DFT results

PBEsol on r2SCAN geometries run on AlRh (Pm-3m, #221), Fe diffusion via vacancies, Rh-site substitutional–vacancy pair, vacancy also on the Rh site (remark: the same calculation in r2SCAN missed its lab check; an upper bound) finished: activation energy of diffusion at a fixed vacancy concentration = 3.99 eV
r2SCAN run on AlOs (Pm-3m, #221), Mn diffusion via vacancies, Al-site substitutional–vacancy pair, vacancy also on the Al site (remark: this method missed its lab check) finished: activation energy of diffusion at a fixed vacancy concentration = 5.03 eV
PBEsol on r2SCAN geometries run on CNb (Fm-3m, #225), Na diffusion via vacancies, Nb-site substitutional–vacancy pair, vacancy also on the Nb site (remark: the same calculation in r2SCAN missed its lab check; the ideal crystal is unstable in this method; an upper bound) finished: activation energy of diffusion at a fixed vacancy concentration = 4.43 eV
PBEsol on r2SCAN geometries run on MoP (P-6m2, #187), Ni diffusion via vacancies, Mo-site substitutional–vacancy pair, vacancy also on the Mo site (remark: the same calculation in r2SCAN missed its lab check) finished: activation energy of diffusion at a fixed vacancy concentration = 3.73 eV
r2SCAN run on TiSi (Pnma), Pt migration by the vacancy mechanism, on Si's site, paired with a vacancy of Si, axes b < c < a (remark: this method missed its lab check; an upper bound) finished: activation energy of diffusion at a fixed vacancy concentration = 2.91 eV
optB86b-vdW on r2SCAN geometries run on CHf (Fm-3m, #225), Ni diffusion via vacancies, C-site substitutional–vacancy pair, vacancy also on the C site (remark: the same calculation in r2SCAN missed its lab check) finished: activation energy of diffusion at a fixed vacancy concentration = 2.97 eV
PBEsol on r2SCAN geometries run on C2SiTi3 (P63/mmc, #194), Be diffusion via vacancies, Si-site substitutional–vacancy pair, vacancy also on the Si site (remark: the same calculation in r2SCAN missed its lab check) finished: activation energy of diffusion at a fixed vacancy concentration = 0.86 eV
optB86b-vdW on r2SCAN geometries run on Si2Ti (Cmcm, #63), Rh diffusion via vacancies, on the Si site, paired with a V_Si, axes a < c < b (remark: the same calculation in r2SCAN missed its lab check) finished: activation energy of diffusion at a fixed vacancy concentration = 1.23 eV